HSE06 hybrid DFT run on In dangling bond (backed by two P and one O) with added H near the interface of Al2O3 on In-terminated InP(001), 0.4 Å below interface 1 on the InP side, top Al2O3/cation-terminated InP(001) interface (remark: one site in one model; a lower structure may be missing; not checked against measurements) finished: binding energy (positive if bound) relative to interstitial H 9.1 Å into the InP (Fermi level at the CBM of InP) = 1.88 eV